| Compound | Space group | Case | Functional | Remark | Result |
|---|---|---|---|---|---|
| V2CrFe intermetallic | Fm-3m | under +3% shear between [110] and [001] | r²SCAN | - | nearest-neighbor distance averaged over all atoms 2.445 Å; min. V–1NN distance 2.443 Å; maximum first-shell bond length around vanadium 2.518 Å |
| CoPt4 intermetallic | I4/mmm | (001) biaxial strain, ε_∥ = +1.6%, ε_⊥ = 0 | PBEsol | - | nearest-neighbor distance averaged over all atoms 2.680 Å; min. Co–1NN distance 2.624 Å; maximum first-shell bond length around cobalt 2.764 Å |
| Ni3AgIn5 intermetallic | I-4m2 | with the lattice vectors of Au3AgIn5 | r²SCAN | - | nearest-neighbor distance averaged over all atoms 2.769 Å; mean distance d_avg of the 8 nearest atoms from the Ni site 2.827 Å |
| vanadium tin sulfide V2Sn3S10 | C2/m | with the lattice vectors of V2Sn3Se10 | r2SCAN+D3(BJ) | - | nearest-neighbor distance averaged over all atoms 2.442 Å; mean distance d_avg of the 3 nearest atoms from the S site 2.545 Å |
| Sn5S3Se2 | Immm | on the lattice of Pb5S3Se2 | PBEsol | - | nearest-neighbor distance averaged over all atoms 2.960 Å; mean distance d_avg of the 6 nearest atoms from the Sn site 2.992 Å |
| Hg2PoTe | P4/mmm | uniaxially strained by +3% along [110], zero transverse strain | r²SCAN | - | nearest-neighbor distance averaged over all atoms 3.076 Å; min. Po–1NN distance 3.076 Å; maximum first-shell bond length around polonium 3.184 Å |
| W3TiC2Ge2 | P3m1 | with the lattice vectors of Nb3TiC2Ge2 | r²SCAN | - | nearest-neighbor distance averaged over all atoms 2.301 Å; mean distance d_avg of the 3 nearest atoms from the W site 2.158 Å |
| Mg2SeS | P-4m2 | uniaxially strained by -3% along [100], zero transverse strain | HSE06 | - | nearest-neighbor distance averaged over all atoms 2.463 Å; min. Se–1NN distance 2.526 Å; maximum first-shell bond length around selenium 2.534 Å |
| calcium aluminum nitride Ca3AlN3 | Cmcm | with the lattice vectors of Ca3MnN3 | PBEsol | - | nearest-neighbor distance averaged over all atoms 2.023 Å; mean distance d_avg of the 3 nearest atoms from the Al site 1.832 Å |
| Sr3N2 (strontium nitride) | C2/m | uniaxially strained by +3% along [100], zero transverse strain | r²SCAN | - | nearest-neighbor distance averaged over all atoms 2.579 Å; min. N–1NN distance 2.529 Å; maximum first-shell bond length around nitrogen 3.006 Å |
| PdAuIn intermetallic | Imma | with the lattice vectors of NiAuIn | r²SCAN | - | nearest-neighbor distance averaged over all atoms 2.629 Å; mean distance d_avg of the 10 nearest atoms from the Pd site 2.657 Å |
| delafossite copper indium oxide | R-3m | uniaxially strained by -1.5% along [1-100], zero transverse strain | PBEsol | - | nearest-neighbor distance averaged over all atoms 1.907 Å; min. O–1NN distance 1.820 Å; maximum first-shell bond length around oxygen 1.820 Å |
| indium aluminum sulfide InAlS3 | P63/mmc | (10-10) biaxial strain, ε_∥ = +2%, ε_⊥ = 0 | PBEsol | - | nearest-neighbor distance averaged over all atoms 2.446 Å; min. S–1NN distance 2.289 Å; maximum first-shell bond length around sulfur 2.689 Å |
| PtCd4 intermetallic | Ccce | with the lattice vectors of PtSn4 | PBEsol | doubtful | nearest-neighbor distance averaged over all atoms 2.714 Å; mean distance d_avg of the 2 nearest atoms from the Cd site 2.739 Å |
| M-type lutetium tantalate | - | (001) biaxial strain, ε_∥ = +1%, ε_⊥ = 0 | HSE06 | - | nearest-neighbor distance averaged over all atoms 1.959 Å; min. O–1NN distance 1.865 Å; maximum first-shell bond length around oxygen 1.942 Å |
| Ba2Ru2AsPF2 | Imma | under +4.5% shear between [100] and [001] | r²SCAN | - | nearest-neighbor distance averaged over all atoms 2.472 Å; min. As–1NN distance 2.436 Å; maximum first-shell bond length around arsenic 2.454 Å |
| cesium gallium telluride CsGaTe2 | Ama2 | under +0.75% shear between [100] and [001] | HSE06 | - | nearest-neighbor distance averaged over all atoms 2.947 Å; min. Ga–1NN distance 2.625 Å; maximum first-shell bond length around gallium 2.646 Å |
| tantalum niobium arsenide TaNbAs2 | Pc | with the lattice vectors of TaNbP2 | r²SCAN | - | nearest-neighbor distance averaged over all atoms 2.535 Å; mean distance d_avg of the 6 nearest atoms from the As site 2.537 Å |
| Mg4ZnSeTe4 | I-4m2 | on the lattice of Cd4ZnSeTe4 | PBEsol | - | nearest-neighbor distance averaged over all atoms 2.713 Å; mean distance d_avg of the 4 nearest atoms from the Mg site 2.757 Å |
| CI3F3Ge | C2/m | on the lattice of CI3F3Si | rVV10 | - | nearest-neighbor distance averaged over all atoms 1.892 Å; average Ge-site bond length (first coordination sphere) 2.060 Å |
| CaSbSe3 | R-3 | with the lattice vectors of CaSbS3 | r2SCAN+D3(BJ) | - | nearest-neighbor distance averaged over all atoms 2.558 Å; average Se-site bond length (first coordination sphere) 2.468 Å |
| tantalum niobium vanadium carbide Ta2Nb2VC5 | R3m | (0001) biaxial strain, ε_∥ = +1.5%, ε_⊥ = 0 | r²SCAN | - | nearest-neighbor distance averaged over all atoms 2.213 Å; min. Nb–1NN distance 2.219 Å; maximum first-shell bond length around niobium 2.284 Å |
| WSn3S4Te4 | P-6m2 | with the lattice vectors of WMo3S4Te4 | r2SCAN+D3(BJ) | - | nearest-neighbor distance averaged over all atoms 2.783 Å; mean distance d_avg of the 6 nearest atoms from the Sn site 2.901 Å |
| Na2BeGeP2 | P3m1 | on the lattice of Na2BeGeAs2 | r²SCAN | - | nearest-neighbor distance averaged over all atoms 2.576 Å; mean distance d_avg of the 3 nearest atoms from the P site 2.329 Å |